We ran r²SCAN on La2Ir2Ag (Immm) and found that its unscreened plasma energy of free electrons is 3.70 eV, its least unscreened plasma energy over polarisations is 3.43 eV, its lowest plasmon is 12.26 eV, its sunlight absorbed by an opaque piece is 48 %, its daylight through a 10 nm film is 28 % and its width of hyperbolic range is 0.00 eV.
We ran r²SCAN on Rh₃Fe₂V (#65) and found that its electrons per atom (filled shells, V 3d) is 3.7, its band centre from the Fermi level (filled shells, V 3d) is -2.38 eV, its electrons per atom (filled shells, Fe 3d) is 6.5, its band centre from the Fermi level (filled shells, Fe 3d) is -3.60 eV, its electrons per atom (filled shells, Rh 4d) is 8.4 and its band centre from the Fermi level (filled shells, Rh 4d) is -3.04 eV.
When IrRhO₄ (#65) is calculated with r²SCAN, the colour CIELAB (L*) is 54, the colour CIELAB (a*) is 7, the colour CIELAB (b*) is -10 and the colour CIELAB (C*) is 13.
When AuPd₁₂Hf₃ (#123) is calculated with r²SCAN, the states at Fermi level with spin-orbit coupling is 0.26 per eV per atom.
We ran r²SCAN on La2MgNi3P4 (P-4m2) and found that its mean interband ε2 from 800 to 2500 nm is 23.
When FePd3Au2 (Cmmm) is calculated with r²SCAN, the states at Fermi level with spin-orbit coupling is 0.43 per eV per atom.
When PaScK₂Se₄ (#10) is calculated with r2SCAN+rVV10, the sizes of spin moments (with spin-orbit coupling, Sc) is 0.22 μB and the sizes of spin moments (with spin-orbit coupling, Pa) is 1.06 μB.
When ZnNaRb₂F₆ (#225) is calculated with r²SCAN, the interband ε2 (3 eV) is 0.73 and the interband ε2 (5 eV) is 0.00.
We ran r2SCAN+rVV10 on the 119Sn Mössbauer spectrum of Hg3SnTe2F6 (C2/m) and found that its isomer shift against CaSnO3 or SnO2 (Sn) is -0.22 mm/s, its quadrupole splitting (Sn) is -0.31 mm/s, its field gradient Vzz (Sn) is 3.72 ×10²¹ V/m² and its field gradient's asymmetry (Sn) is 0.04.
We ran r2SCAN+U on manganese(II) tetrafluoroborate (Mn(BF₄)₂) (#62) and found that its largest spin moment within a sphere is 4.33 μB and its best other order less best altermagnet is -0.2 meV per magnetic atom.
We ran r²SCAN on Zr3Ir2AuAl3 (P-62m) and found that its field gradient Vzz (Zr) is 7.25 ×10²¹ V/m², its field gradient's asymmetry (Zr) is 0.06, its quadrupole coupling size (Zr) is 30.9 MHz, its highest NQR line (Zr) is 9.25 MHz, its field gradient Vzz (Al) is 1.98 ×10²¹ V/m² and its field gradient's asymmetry (Al) is 0.80.
We ran r²SCAN on AuFe₄Hf (#216) and found that its site moments (Hf) is -0.51 μB, its site moments (Fe) is 2.61 μB and its site moments (Au) is 0.05 μB.
We ran r2SCAN shifted to the HSE06 gap on Nb₂SrS₄ (#57) and found that its refractive index at long wavelengths is 3.20, its electronic permittivity is 10.3, its refractive index at 589 nm is 4.65, its birefringence at long wavelengths is 0.698, its birefringence at 589 nm is 2.058 and its onset of direct absorption at 1 per μm is 1.77 eV.
When Zr4InGeC2 (P-6m2) is calculated with r²SCAN, the shear modulus is 91.1 GPa, the Young's modulus is 224 GPa, the Poisson ratio is 0.23, the density is 6.84 g/cm³, the hydrostatic bulk modulus is 138 GPa and the universal anisotropy index is 0.00.
We ran r2SCAN+U on NiVB₂O₆ (#2) and found that its nearest neighbours (B–O) is 1.37 Å, its nearest neighbours (V–O) is 1.93 Å and its nearest neighbours (Ni–O) is 2.07 Å.
We ran r²SCAN on InTaZr₂ (#123) and found that its field gradient Vzz (Zr) is 1.87 ×10²¹ V/m², its field gradient's asymmetry (Zr) is 0.00, its quadrupole coupling size (Zr) is 7.97 MHz, its highest NQR line (Zr) is 2.39 MHz, its field gradient Vzz (Ta) is 24.9 ×10²¹ V/m² and its field gradient's asymmetry (Ta) is 0.00.
When Ni₄NbB₂ (#65) is calculated with r²SCAN, the plasma frequency is 4.95 eV, the rms Fermi velocity is 3.50 ×10⁵ m/s, the resistivity times mean free path is 7.85 ×10⁻¹⁶ Ω m², the lowest plasma frequency is 4.80 eV, the highest plasma frequency is 5.12 eV and the resistivity times mean free path along best axis is 7.51 ×10⁻¹⁶ Ω m².
We ran r²SCAN on Zn₂Au₃Cu (#65) and found that its states at the Fermi level is 0.26 per eV per atom.
We ran r²SCAN on Sn₆V₆Er (#191) and found that its energy of formation is -0.26 eV per atom.
We ran r²SCAN on NaCeAu2P2 (P-3m1) and found that its states at Fermi level with spin-orbit coupling is 0.08 per eV per atom.
We ran r²SCAN on Hf6CoCu (I4/mmm) and found that its states at Fermi level with spin-orbit coupling is 0.67 per eV per atom and its cohesive energy with spin-orbit coupling is 5.70 eV/atom.
We ran r2SCAN + spin-orbit coupling on Nb₃Rb₂Cl₉ (#12) and found that its valence spin splitting is 0.00 meV, its valence spin splitting coefficient α is 0.00 eV Å, its conduction spin splitting is 0.00 meV and its conduction spin splitting coefficient α is 0.00 eV Å.
When C10H11ClO4S (P21) is calculated with r2SCAN+rVV10, the quadrupole coupling size (Cl) is 71.6 MHz and the highest NQR line (Cl) is 35.8 MHz.
When the 99Ru Mössbauer effect in ordered VRuSb₀.₅As₀.₅ (#6) is calculated with r²SCAN, the mean isomer shift against Ru metal is -0.15 mm/s.